Formula	Symmetry	Case	Method	Result
HfNbMn3Ga	P63mc	(11-22) surface	r2SCAN	surface energy per unit area 2.15 J/m^2
CrFeO₃	R3c	-	r2SCAN+U	total magnetic moment per atom 0.00 Bohr magnetons per atom
dilithium metasilicate	Cmc2₁	-	r2SCAN	bulk modulus B 82 GPa
ZnBiLaO₄	P2₁/c	-	r2SCAN+rVV10	calculated density 7.77 g/cm^3; signed distance to the hull of all other phases (positive above) 60 meV/atom; crystal binding energy relative to isolated atoms 5.10 eV/atom